First-principles data

| Crystal | Case | Method | Remark | Quadrupole coupling C_Q of ¹¹⁵In [MHz] |
|---|---|---|---|---|
| melt-quenched amorphous InGaZnO4 (quench rate 270 K/ps) | In atom (bonded to 6 O; 3.87 Å from the defect) at an O vacancy (charge +2; the missing O was bonded to 1 In and 3 Zn; nearest metals Zn at 1.9 Å, Zn at 2.1 Å, In at 2.6 Å, Zn at 2.9 Å and Ga at 3.3 Å) | LAK on r2SCAN geometries | such values missed their lab check, which had only other elements; a learned potential made the glass; includes a lasting rearrangement of the glass | 259 |